First-principles data

Calculations on the reaction HCl(g) → HCl(surface, split or whole) on H-terminated Si(110) (one H per top Si atom) with 2.4 HCl per nm² adsorbed (A = 1.25 nm² per surface cell) with HSE06//r2SCAN+rVV10 (remark: r2SCAN+rVV10 missed its lab check on metals; a rebuilt layer, which a real surface needn't reach) yield an average reaction energy from zero to this coverage of -0.52 eV and a mean differential reaction energy over the coverage step from 1.6 per nm² to this coverage of -0.59 eV.

With rev-vdW-DF2//r2SCAN+rVV10, we obtain for the reaction O(surface) + F2(g) → 2 F(surface) + 1/2 O2(g) on HfO$_{2}$ (amorphous, initially bare) after 2-for-1 substitution of F for O at 7.5 O sites per square nanometer (A = 1.20 nm² per surface cell) (remark: not checked against measurements; a rebuilt layer, which a real surface needn't reach; one patch of a glass that a learned potential made; the slab may be too thin) an average reaction energy from zero to this coverage of -4.69 eV.

With RPBE//r2SCAN+rVV10, we obtain for the reaction Cl(g) → Cl(surface) on Cu(100) slab, initially bare, with Cl surface coverage of 3.9 atoms per square nanometre (A = 1.01 nm² per surface cell) (remark: r2SCAN+rVV10 missed its lab check) an average reaction energy from zero to this coverage of -2.96 eV.

With rev-vdW-DF2//r2SCAN+rVV10, we obtain for the reaction S(g) → S(surface) on initially bare Al(111), after adsorbing 10.9 S per nm² (0.83 nm² cell) (remark: r2SCAN+rVV10 missed its lab check; a rebuilt layer, which a real surface needn't reach) an average reaction energy from zero to this coverage of -5.01 eV.

Calculations on the reaction OH(surface) + 1/2 F2(g) → F(surface) + 1/2 O2(g) + 1/2 H2(g) on β-Si$_{3}$N$_{4}$(0001) with 6.0 OH and 6.0 NH per nm², after replacing 0.7 OH per nm² by F (A = 1.50 nm² per surface cell) with r2SCAN+rVV10 (remark: not checked against measurements; the starting surface has a lower form) yield an average reaction energy from zero to this coverage of -0.68 eV.